1. a shorted capacitor of wurtzite Al0.67Sc0.33N (0001) between Pt(111) electrodes, 8 cation planes thick, ordered alloy with zigzag chains of the rarer cation, fcc Pt strained to fit the film, abrupt single-domain model, with Mo in place of the metal of the electrode's first plane at its top interface, polarized away from the top interface, planes counted from the interface that the polarization points away from: r2SCAN+rVV10 (remark: not checked against measurements; an electrode reconstructed) N(EF) in cation plane 1 0.035 per eV per cation, N(EF) in cation plane 2 0.0035 per eV per cation, N(EF) in cation plane 3 0.00047 per eV per cation, N(EF) in cation plane 4 5.9e-05 per eV per cation, N(EF) in cation plane 5 0.00025 per eV per cation, N(EF) in cation plane 6 0.00057 per eV per cation
2. wurtzite ZnO(0001) capacitor with short-circuited Ag(111) electrodes, single-domain film of 8 cation layers, sharp interfaces, fcc Ag electrodes strained to the film lattice, layer 1 at the interface P points away from: r2SCAN+rVV10 (remark: not checked against measurements) N(EF) in cation plane 1 0.0080 per eV per cation, N(EF) in cation plane 2 0.00067 per eV per cation, N(EF) in cation plane 3 4.3e-05 per eV per cation, N(EF) in cation plane 4 7.5e-06 per eV per cation, N(EF) in cation plane 5 3.1e-05 per eV per cation, N(EF) in cation plane 6 0.00033 per eV per cation
3. capacitor at V = 0 (film: wurtzite Al0.67Sc0.33N (0001), both electrodes: TiN (111) with Ti termination), 8 cation planes thick, ordered alloy with zigzag chains of the rarer cation, rock-salt TiN strained to fit the film, abrupt single-domain model, with Nb in place of the metal of the electrode's first plane at its top interface, polarized toward the top interface, planes counted from the interface that the polarization points away from: r2SCAN+rVV10 (remark: not checked against measurements; the electrode is strained by up to 5.6%) N(EF) in cation plane 1 0.093 per eV per cation, N(EF) in cation plane 2 0.011 per eV per cation, N(EF) in cation plane 3 0.0014 per eV per cation, N(EF) in cation plane 4 0.00017 per eV per cation, N(EF) in cation plane 5 0.00025 per eV per cation, N(EF) in cation plane 6 0.0011 per eV per cation
4. wurtzite Al0.67Sc0.33N(0001) capacitor with short-circuited Mo(110) electrodes, 8 cation planes thick, ordered alloy with zigzag chains of the rarer cation, bcc Mo strained to fit the film, single domain, with Ga in place of all the outermost cations at its top interface, polarized away from the top interface, planes counted from the interface that the polarization points away from: r2SCAN+rVV10 (remark: not checked against measurements; an interface reacted) N(EF) in cation plane 1 0.051 per eV per cation, N(EF) in cation plane 2 0.0042 per eV per cation, N(EF) in cation plane 3 0.00081 per eV per cation, N(EF) in cation plane 4 0.00013 per eV per cation, N(EF) in cation plane 5 0.00025 per eV per cation, N(EF) in cation plane 6 0.0013 per eV per cation
5. a shorted capacitor of wurtzite ZnO (0001) between NiAl(110) electrodes, 8 cation planes thick, CsCl-type NiAl strained to fit the film, abrupt single-domain model, planes counted from the interface that the polarization points away from: r2SCAN+rVV10 (remark: not checked against measurements) N(EF) in cation plane 1 0.027 per eV per cation, N(EF) in cation plane 2 0.0059 per eV per cation, N(EF) in cation plane 3 0.0057 per eV per cation, N(EF) in cation plane 4 0.0050 per eV per cation, N(EF) in cation plane 5 0.0033 per eV per cation, N(EF) in cation plane 6 0.0021 per eV per cation
6. shorted capacitor of monoclinic (P21/c) Hf0.5Zr0.5O2 (001) between Ni(001) electrodes, 8 cation planes thick, ordered alloy, clamped to the polar phase's lattice, twofold axis a along the polar phase's long axis, fcc Ni strained to fit the film, abrupt single-domain model, planes counted from an interface, mean of both sides: r2SCAN+rVV10 (remark: not checked against measurements) N(EF) in cation plane 1 0.057 per eV per cation, N(EF) in cation plane 2 0.0020 per eV per cation, N(EF) in cation plane 3 0.00016 per eV per cation, N(EF) in cation plane 4 7.6e-06 per eV per cation